First-principles data

1. the reaction cyclo[CCCHCHCHCH]* → CCHCHCHCHC* on Ru(10-11): rev-vdW-DF2 C–C separation in the transition state of the bond undergoing scission 1.86 Å, imaginary frequency of the transition state (magnitude, rigid slab) 483 cm⁻¹, net adsorbate charge at the transition state from Bader analysis -0.96 e, zero-point energy contribution to the forward activation barrier -0.10 eV
2. CC(O)CHC(C)O* → CHC(C)O* + CCO* on Rh(211): rev-vdW-DF2 C–C separation in the transition state of the bond undergoing scission 1.95 Å, imaginary frequency of the transition state (magnitude, rigid slab) 299 cm⁻¹, net adsorbate charge at the transition state from Bader analysis -1.03 e, zero-point energy contribution to the forward activation barrier -0.09 eV
3. CHC(C)O* → CCO* + CH* on Mo(110): rev-vdW-DF2 C–C separation in the transition state of the bond undergoing scission 1.98 Å, imaginary frequency of the transition state (magnitude, rigid slab) 358 cm⁻¹, net adsorbate charge at the transition state from Bader analysis -2.19 e, zero-point energy contribution to the forward activation barrier -0.04 eV